Computed values

The (Si$_{\mathrm{i}}$ + Sb$_{\mathrm{Si}}$) complex in diamond cubic Si (charge 0, spin 1/2, about Cs symmetry, nucleus: Si with 4 Si at 2.29 to 2.44 Å, part of the defect, 3.05 Å from the atom with the most spin) was studied in r2SCAN on HSE06 geometries, where its Voronoi spin population of the atom equals 0.062 electrons.